Relaxed structures from a DFT study of In on B's site at the P core of the 30° Shockley partial in BP (F-43m)

They can include metastable forms and reference structures, such as a clean host or a free molecule. Learned potentials proposed many of the starting structures, and made any amorphous part.

The defect in the dipole's cell (B287InP288, charge -2), relaxed in r2SCAN:
576
Lattice="17.1489 -15.7539 0.7958 16.2748 15.7539 -0.6512 0 0 12.8304" pbc="T T T"
P 10.007 7.54 -0.247
B 11.88 8.19 -0.154
B 22.998 8.202 -0.195
B 13.851 2.937 -0.057
P 13.779 4.905 -0.101
P 19.34 4.913 -0.081
B 15.63 5.562 -0.08
B 21.176 5.578 -0.124
P 15.613 7.526 -0.093
P 21.16 7.533 -0.134
B 17.465 8.178 -0.089
P 17.472 10.14 -0.069
P 11.894 10.166 -0.135
B 13.769 10.807 -0.076
B 19.321 10.791 -0.087
P 17.554 2.289 -0.011
B 19.384 2.953 -0.036
P 13.813 12.774 -0.013
P 19.351 12.751 -0.04
B 15.684 13.429 0.01
P 10.275 -0.406 0.126
P 15.802 -0.335 0.089
B 12.096 0.3 0.092
B 17.629 0.324 0.068
B 10.365 -2.356 0.227
B 21.469 -2.276 0.213
B 8.566 -4.966 0.386
B 25.287 -4.857 0.446
P 8.54 -3.019 0.38
P 25.291 -2.855 0.406
P 6.723 -5.611 0.471
B 4.918 -2.362 0.564
B 27.208 -2.25 0.729
P 4.997 -0.394 0.681
B 3.191 0.314 0.75
P 32.949 -0.337 0.922
P 3.299 2.304 0.898
B 5.158 2.951 0.946
B 31.138 0.334 0.968
P 27.362 -0.282 1.089
P 5.289 4.924 1.085
P 9.287 2.133 1.182
B 27.596 3.023 1.228
B 7.169 5.618 1.215
P 27.618 4.964 1.256
B 9.071 8.225 1.318
P 25.766 2.397 1.411
P 10.966 4.901 1.425
B 23.936 5.613 1.374
P 23.926 7.554 1.379
B 11.057 2.922 1.465
B 22.144 2.97 1.506
P 16.565 4.906 1.534
P 22.108 4.93 1.467
B 12.829 5.561 1.484
B 18.409 5.563 1.523
P 12.819 7.536 1.467
P 18.39 7.522 1.511
B 14.682 8.183 1.506
B 20.234 8.177 1.483
P 20.235 10.132 1.501
P 14.692 10.152 1.529
B 16.553 10.801 1.545
B 20.408 0.336 1.644
P 14.777 2.282 1.583
P 20.322 2.3 1.567
B 16.616 2.942 1.582
P 16.592 12.768 1.601
B 18.449 13.423 1.592
B 16.809 -12.773 1.738
P 13.035 -0.346 1.709
P 18.58 -0.329 1.675
P 24.074 -0.272 1.668
B 9.311 0.234 1.684
B 14.865 0.318 1.68
P 14.957 -13.435 1.75
P 16.861 -10.809 1.801
B 18.721 -10.154 1.816
P 18.742 -8.187 1.843
B 15.035 -7.531 1.841
P 15.021 -5.572 1.832
B 16.867 -4.915 1.821
P 11.284 -2.98 1.841
P 16.825 -2.952 1.777
B 13.113 -2.31 1.788
B 18.668 -2.293 1.774
B 13.185 -10.141 1.852
P 13.191 -8.187 1.87
B 20.604 -7.532 1.883
P 20.599 -5.561 1.869
B 11.322 -4.938 1.884
B 22.459 -4.893 1.927
P 22.429 -2.923 1.864
B 24.282 -2.229 1.922
P 24.335 -8.167 1.999
B 9.5 -7.557 1.962
P 9.488 -5.612 1.967
B 7.632 -2.398 2.031
B 25.76 0.538 1.987
P 26.233 -5.541 2.095
B 5.801 -4.974 2.102
P 5.81 -3.029 2.14
B 28.118 -4.915 2.252
P 28.153 -2.945 2.32
B 5.855 0.224 2.305
B 30.053 -2.312 2.394
P 7.64 -0.497 2.361
P 2.264 -0.341 2.357
B 0.442 0.328 2.407
P 5.831 2.15 2.546
P 30.235 -0.333 2.557
B 28.459 0.338 2.635
P 28.508 2.331 2.775
P 8.129 5.16 2.886
B 26.699 5.618 2.88
B 24.839 3.118 2.978
P 24.841 5.018 2.972
B 10.04 5.613 2.992
P 10.036 7.58 2.965
B 23.004 8.182 3.013
P 23.058 2.337 3.114
In 8.055 2.777 3.06
P 13.773 4.903 3.109
P 19.343 4.91 3.126
B 15.626 5.559 3.129
B 21.181 5.572 3.083
P 15.61 7.524 3.115
P 21.162 7.526 3.074
B 11.895 8.218 3.057
B 17.463 8.177 3.119
P 17.469 10.14 3.139
P 11.902 10.184 3.076
B 13.772 10.818 3.136
B 19.318 10.79 3.122
B 23.091 0.358 3.219
P 11.981 2.259 3.151
P 17.558 2.288 3.195
B 13.825 2.935 3.165
B 19.39 2.949 3.169
P 13.811 12.781 3.2
P 19.346 12.752 3.175
B 15.681 13.432 3.223
P 17.71 -13.441 3.331
B 19.579 -12.783 3.35
P 15.814 -0.334 3.291
P 21.305 -0.313 3.282
B 12.102 0.294 3.308
B 17.645 0.324 3.272
B 14.066 -12.762 3.382
P 14.098 -10.803 3.435
P 19.64 -10.815 3.419
B 15.947 -10.149 3.416
P 15.96 -8.187 3.44
B 17.813 -7.532 3.444
P 17.802 -5.568 3.434
B 14.092 -4.921 3.436
P 14.052 -2.961 3.393
P 19.614 -2.947 3.402
B 15.887 -2.299 3.369
B 21.458 -2.275 3.423
P 10.265 -0.369 3.365
B 21.513 -10.163 3.477
P 10.427 -8.198 3.544
P 21.539 -8.187 3.503
B 12.268 -7.538 3.485
P 12.254 -5.585 3.476
B 19.654 -4.912 3.454
B 10.352 -2.338 3.454
B 23.409 -7.525 3.596
P 23.416 -5.54 3.567
B 8.574 -4.99 3.603
P 8.545 -3.05 3.598
P 25.304 -2.869 3.609
P 6.725 -5.625 3.68
B 25.293 -4.865 3.654
B 4.916 -2.362 3.793
B 27.232 -2.263 3.919
P 4.979 -0.385 3.92
B 25.796 0.533 3.873
B 3.179 0.317 3.993
P 27.472 -0.296 4.188
P 32.934 -0.335 4.151
B 31.115 0.334 4.2
P 3.303 2.304 4.187
B 5.173 2.937 4.234
P 5.292 4.921 4.294
B 27.611 3.029 4.404
P 25.791 2.391 4.476
P 27.624 4.966 4.453
B 7.167 5.622 4.483
B 9.07 8.224 4.537
P 10.968 4.894 4.643
B 23.935 5.61 4.608
P 23.927 7.549 4.606
B 22.14 2.971 4.724
P 16.566 4.906 4.741
P 22.106 4.929 4.683
B 12.831 5.558 4.694
B 18.41 5.562 4.729
P 12.819 7.533 4.675
P 18.389 7.521 4.718
B 14.682 8.181 4.715
B 20.233 8.173 4.69
P 14.692 10.149 4.736
P 20.232 10.126 4.709
P 24.18 -0.267 4.765
P 14.782 2.283 4.793
P 20.318 2.299 4.783
B 11.092 2.909 4.766
B 16.619 2.943 4.787
B 16.552 10.799 4.753
P 16.588 12.764 4.809
B 18.44 13.421 4.802
P 13.059 -0.349 4.911
P 18.572 -0.329 4.898
B 14.88 0.318 4.884
B 20.393 0.334 4.874
P 9.336 2.096 4.933
P 14.951 -13.435 4.965
B 16.806 -12.773 4.956
P 16.859 -10.809 5.011
B 18.721 -10.154 5.027
B 15.037 -7.531 5.048
P 15.023 -5.572 5.039
B 16.867 -4.915 5.029
P 11.296 -2.987 5.049
P 16.825 -2.953 4.985
B 13.123 -2.314 4.994
B 18.666 -2.294 4.984
B 13.188 -10.14 5.055
P 13.193 -8.187 5.076
P 18.742 -8.186 5.052
B 20.605 -7.53 5.093
P 20.602 -5.558 5.077
B 11.328 -4.947 5.09
B 22.465 -4.888 5.137
P 22.44 -2.914 5.068
B 24.305 -2.222 5.113
B 9.372 0.186 5.058
B 9.506 -7.575 5.171
P 9.501 -5.641 5.171
P 24.332 -8.166 5.264
P 26.23 -5.54 5.31
B 5.799 -4.988 5.311
B 7.638 -2.451 5.255
P 5.803 -3.046 5.356
B 28.112 -4.91 5.466
P 28.143 -2.935 5.538
B 5.92 0.295 5.531
B 30.037 -2.306 5.609
P 7.641 -0.556 5.61
P 2.249 -0.345 5.572
B 0.443 0.33 5.617
P 30.149 -0.323 5.792
P 6.191 2.253 5.831
B 28.307 0.361 5.872
P 28.462 2.338 5.987
P 8.14 4.869 6.113
B 26.708 5.598 6.087
B 8.162 2.856 6.233
B 24.901 2.962 6.177
P 24.874 4.933 6.175
B 10.013 5.551 6.207
P 10.008 7.54 6.171
B 22.999 8.189 6.221
P 23.083 2.316 6.315
P 13.784 4.907 6.321
P 19.34 4.912 6.334
B 15.633 5.563 6.337
B 21.176 5.574 6.291
P 15.614 7.527 6.324
P 21.159 7.527 6.282
B 11.88 8.19 6.262
B 17.466 8.179 6.327
P 17.47 10.142 6.348
P 11.894 10.166 6.281
B 13.767 10.807 6.34
B 19.32 10.792 6.33
B 23.225 0.361 6.4
P 12.04 2.27 6.387
P 17.555 2.288 6.405
B 13.864 2.94 6.395
B 19.385 2.951 6.378
P 13.809 12.773 6.403
P 19.344 12.756 6.381
B 15.678 13.429 6.428
P 15.811 -0.336 6.504
P 21.377 -0.315 6.471
B 12.155 0.297 6.514
B 17.634 0.324 6.483
P 17.701 -13.439 6.551
B 14.043 -12.769 6.593
B 19.556 -12.776 6.581
P 14.09 -10.806 6.644
P 19.639 -10.811 6.633
B 15.942 -10.151 6.626
P 15.958 -8.188 6.648
P 17.803 -5.567 6.641
B 14.093 -4.925 6.644
P 14.055 -2.964 6.603
P 19.619 -2.944 6.608
B 15.888 -2.3 6.578
B 21.469 -2.276 6.629
P 10.367 -0.422 6.61
B 21.52 -10.167 6.69
P 21.541 -8.186 6.715
B 12.268 -7.545 6.693
B 17.812 -7.532 6.652
P 12.256 -5.591 6.686
B 19.657 -4.91 6.662
B 10.387 -2.378 6.681
P 10.429 -8.213 6.754
B 23.404 -7.503 6.822
P 23.411 -5.528 6.785
B 8.587 -5.034 6.797
P 8.58 -3.119 6.796
P 25.291 -2.855 6.824
P 6.725 -5.629 6.887
B 25.287 -4.857 6.867
B 4.91 -2.346 6.989
B 27.207 -2.25 7.145
P 4.959 -0.348 7.112
B 3.162 0.326 7.19
P 32.938 -0.338 7.342
B 31.13 0.335 7.386
P 3.35 2.304 7.363
B 5.264 2.941 7.434
P 27.361 -0.281 7.504
P 5.305 4.914 7.507
B 27.594 3.023 7.644
P 27.618 4.963 7.673
B 7.19 5.549 7.667
B 9.069 8.214 7.74
P 25.765 2.397 7.827
P 10.97 4.897 7.846
B 23.937 5.607 7.789
P 23.929 7.546 7.795
P 9.149 2.233 7.894
B 11.02 2.924 7.92
B 22.145 2.969 7.921
P 22.109 4.927 7.882
B 12.832 5.561 7.902
B 18.412 5.564 7.939
P 12.817 7.532 7.883
P 18.392 7.523 7.927
B 14.68 8.182 7.922
B 20.235 8.176 7.898
P 14.69 10.149 7.945
P 20.236 10.13 7.915
P 14.797 2.284 8.011
P 20.324 2.299 7.982
B 16.629 2.944 8.003
P 16.57 4.907 7.951
B 16.551 10.801 7.961
P 16.587 12.766 8.017
B 18.441 13.424 8.009
P 7.661 -0.556 8.087
P 13.068 -0.35 8.132
P 18.581 -0.329 8.091
P 24.073 -0.271 8.085
B 9.386 0.273 8.15
B 14.887 0.318 8.1
B 20.409 0.336 8.06
P 14.95 -13.434 8.171
B 16.799 -12.771 8.165
P 16.858 -10.807 8.22
B 18.72 -10.151 8.237
P 15.023 -5.573 8.248
B 16.867 -4.915 8.237
P 16.827 -2.953 8.193
B 13.129 -2.317 8.207
B 18.669 -2.293 8.189
B 13.184 -10.143 8.267
P 13.191 -8.19 8.286
P 18.74 -8.185 8.262
B 15.035 -7.532 8.257
B 20.603 -7.533 8.303
P 20.599 -5.561 8.287
B 11.334 -4.958 8.304
P 11.308 -3.005 8.272
P 22.427 -2.919 8.283
B 24.281 -2.228 8.339
P 24.351 -8.207 8.443
B 9.507 -7.579 8.378
P 9.503 -5.645 8.383
B 22.457 -4.887 8.35
B 7.656 -2.457 8.395
B 25.759 0.538 8.403
P 26.231 -5.548 8.513
B 5.802 -4.979 8.513
P 5.812 -3.032 8.549
B 28.114 -4.921 8.669
P 28.15 -2.948 8.736
B 5.993 0.285 8.701
B 30.049 -2.315 8.811
P 2.249 -0.341 8.78
B 0.431 0.328 8.825
P 30.23 -0.335 8.975
P 6.213 2.247 9.037
B 28.456 0.337 9.052
P 28.503 2.331 9.192
P 8.134 4.865 9.319
B 26.699 5.617 9.3
B 8.139 2.861 9.374
B 24.839 3.118 9.395
P 24.841 5.017 9.39
B 10.009 5.548 9.411
P 10.006 7.538 9.378
B 23.006 8.181 9.426
P 23.058 2.337 9.53
P 13.778 4.906 9.525
P 19.346 4.911 9.541
B 15.631 5.562 9.544
B 21.183 5.572 9.498
P 15.613 7.526 9.53
P 21.164 7.527 9.488
B 11.878 8.19 9.471
B 17.465 8.18 9.534
P 11.891 10.167 9.491
B 19.324 10.796 9.535
B 23.09 0.359 9.635
P 11.983 2.27 9.565
P 17.569 2.289 9.613
B 13.833 2.94 9.582
B 19.397 2.95 9.585
P 17.473 10.143 9.554
B 13.765 10.807 9.551
P 13.806 12.774 9.615
P 19.356 12.761 9.582
B 15.676 13.428 9.639
P 17.713 -13.441 9.747
P 15.819 -0.336 9.714
P 21.304 -0.31 9.699
B 12.112 0.303 9.708
B 17.649 0.324 9.691
B 14.057 -12.762 9.798
B 19.59 -12.78 9.77
P 19.646 -10.814 9.837
B 15.943 -10.147 9.832
P 17.801 -5.566 9.85
P 14.057 -2.963 9.814
P 19.613 -2.946 9.818
B 15.891 -2.3 9.787
B 21.456 -2.271 9.84
P 10.296 -0.371 9.772
P 14.096 -10.802 9.851
B 21.524 -10.171 9.897
P 15.958 -8.185 9.856
P 21.543 -8.193 9.92
B 12.27 -7.544 9.903
B 17.81 -7.529 9.86
P 12.259 -5.595 9.897
B 14.094 -4.924 9.854
B 19.652 -4.91 9.87
B 10.366 -2.344 9.863
P 10.428 -8.2 9.967
B 23.414 -7.535 10.013
P 23.418 -5.544 9.982
B 8.58 -4.998 9.994
P 8.561 -3.062 9.989
P 25.303 -2.87 10.024
P 6.729 -5.627 10.09
B 25.292 -4.867 10.069
B 4.929 -2.34 10.191
B 27.231 -2.264 10.335
P 5.026 -0.352 10.313
B 25.795 0.533 10.29
B 3.199 0.316 10.379
P 27.47 -0.297 10.604
P 32.93 -0.338 10.567
B 31.111 0.332 10.615
P 3.357 2.296 10.562
B 5.268 2.929 10.637
P 5.306 4.909 10.714
B 27.609 3.029 10.822
P 25.789 2.391 10.893
P 27.622 4.967 10.873
B 7.188 5.552 10.873
B 9.068 8.214 10.947
P 9.137 2.227 11.027
P 10.967 4.896 11.049
B 23.935 5.614 11.025
P 23.926 7.555 11.023
B 11.008 2.924 11.118
B 22.141 2.973 11.141
P 22.107 4.931 11.099
B 12.83 5.559 11.108
B 18.411 5.564 11.144
P 12.817 7.53 11.089
P 18.392 7.523 11.132
B 14.68 8.181 11.129
B 20.235 8.177 11.103
P 20.237 10.132 11.12
P 24.179 -0.266 11.18
P 14.791 2.284 11.2
P 20.32 2.3 11.2
B 16.626 2.943 11.198
P 16.569 4.907 11.155
P 14.692 10.147 11.151
B 16.553 10.799 11.167
P 16.593 12.764 11.221
B 18.448 13.421 11.211
P 7.617 -0.527 11.309
P 13.041 -0.346 11.332
P 18.573 -0.329 11.316
B 9.345 0.273 11.343
B 14.871 0.318 11.3
B 20.393 0.336 11.291
P 14.946 -13.436 11.376
B 16.797 -12.773 11.362
P 16.857 -10.808 11.424
B 18.719 -10.15 11.438
B 16.866 -4.914 11.446
P 16.825 -2.952 11.404
B 13.117 -2.312 11.409
B 18.666 -2.293 11.401
B 13.186 -10.139 11.473
P 13.192 -8.188 11.495
P 18.74 -8.184 11.465
B 15.035 -7.531 11.466
B 20.604 -7.529 11.505
P 15.022 -5.572 11.458
P 20.602 -5.557 11.49
B 11.327 -4.948 11.501
B 22.463 -4.884 11.545
P 11.293 -2.994 11.461
P 22.438 -2.912 11.48
B 24.304 -2.221 11.528
P 24.349 -8.207 11.648
B 9.5 -7.558 11.59
P 9.491 -5.614 11.592
B 7.646 -2.416 11.608
P 26.229 -5.546 11.722
B 5.803 -4.976 11.717
P 5.818 -3.033 11.751
B 28.109 -4.915 11.881
P 28.142 -2.939 11.952
B 30.036 -2.309 12.025
P 2.268 -0.346 11.971
B 0.455 0.327 12.021
B 5.99 0.282 11.955
P 30.149 -0.324 12.208
P 6.192 2.242 12.246
B 28.308 0.361 12.288
P 28.462 2.337 12.403
B 8.128 2.866 12.512
P 8.131 4.872 12.522
B 26.705 5.606 12.504
B 24.901 2.965 12.593
P 24.873 4.937 12.591
B 10.008 5.55 12.615
P 23.083 2.317 12.732
B 23.226 0.362 12.816
P 12.019 2.272 12.753
P 17.703 -13.44 12.938
B 19.554 -12.777 12.949
P 21.378 -0.315 12.886
B 14.044 -12.77 13.007
P 19.639 -10.812 13.036
B 15.942 -10.151 13.039
P 14.047 -2.961 13.019
P 19.619 -2.944 13.023
B 15.883 -2.299 12.994
P 14.09 -10.806 13.059
B 21.517 -10.164 13.096
P 15.958 -8.188 13.063
P 21.539 -8.185 13.121
B 12.265 -7.54 13.11
B 17.812 -7.532 13.067
P 12.25 -5.585 13.102
P 17.803 -5.567 13.057
B 14.089 -4.922 13.06
B 19.657 -4.909 13.076
P 10.423 -8.201 13.172
B 23.405 -7.507 13.205
P 23.412 -5.53 13.181
